Crystal & Space group & Case & Method & Remark & Direct multiphonon capture cross-section at 300 K (hole capture at charge +1) [cm²] \\
\hline
monoclinic HfO$_{2}$ & P2$_{1}$/c, No. 14 & interstitial silver, net spin 1 μB at charge +2 and 0 μB at charge +1 & DD-r2SCAN + one-dimensional multiphonon theory with HSE06 coupling & one vibration describes it poorly; the host also self-traps holes; such values missed their lab check badly, and real capture can be far faster & 2.1e-18 \\